monoclinic Bi6Se2Te7 (#12)
functional: rSCAN
effective mass of electrons: 0.14 m_0

In2GaP3 (C2221)
functional: rSCAN
remark: doubtful: it includes the strain energy of another functional's geometry
ΔHf: -0.40 eV per atom

tetragonal Co2IrTa (#123), at 5 GPa
functional: PET-MAD-S 1.6 (machine-learned potential)
volume: 12.6 Å3/atom

orthorhombic Zr2N2ClBr (#25), +1.6% biaxial strain in the (001) plane
functional: HSE06@PBE
theoretical minimum direct band gap: 2.965 eV

orthorhombic SnSiO4 (#65)
functional: GW (G0W0 from PBE)
theoretical energy band gap: 4.39 eV

hexagonal InCaNH2 (#187)
functional: PBE+D3(BJ)
orientationally averaged effective hole mass (harmonic average): 1.784 m_0

monoclinic GaIn2Sb3 (#9), +0.5% biaxial strain in the (010) plane
functional: r2SCAN meta-GGA
lattice constant a: 13.63 Å
b lattice parameter: 7.807 Å
unit cell dimension c: 8.741 Å
volumetric mass density: 5.544 g cm⁻³
nearest-neighbor distance averaged over all atoms: 2.720 Å
minimum distance from Sb to its nearest neighbors: 2.659 Å

tetragonal Pd2LaGe2 (#139), -3% uniaxial strain along [001]
functional: optB88-vdW
volume: 20.1 Å3/atom

cubic tin telluride
functional: PET-OMAD-S (machine-learned potential)
vL (polycrystal): 3.312 km/s
polycrystalline shear wave velocity: 1.812 km/s
ΘD (elastic): 191.5 K
experimental value: longitudinal speed of sound 3.23 km/s (298 K), transverse speed of sound 1838 m/s, Debye temperature 184 K (from elastic constants, ultrasonic pulse echo)

hexagonal MnTa4S8 (#194), +1.5% shear strain between [1-100] and [11-20]
functional: MACE-MPA-0 (machine-learned potential)
remark: not the ground state
strain energy: 0.722 meV/atom
shear stress τ: 0.844 GPa

SnCdBr6, sheet, on the lattice of ZnSnBr6
functional: PBE+D3(BJ)
theoretical energy band gap: 1.74 eV

tetragonal ZnMg3O4 (#123)
functional: optB88-vdW
volume: 9.7 Å3/atom

orthorhombic GeSiO4 (#65), +1.2% uniaxial strain along [100]
functional: r2SCAN meta-GGA
static k value: 12.1

tetragonal Zr2CN (#123)
functional: CHGNet 0.3.0 (machine-learned potential)
volume: 12.7 Å3/atom

orthorhombic Ti2N2O (#36), +1.5% uniaxial strain along [100]
functional: DFT-LDA
volume: 15.9 Å3/atom

K2PbSnICl5 (Pmmm)
functional: DFT (PBE)
volume: 38.7 Å3/atom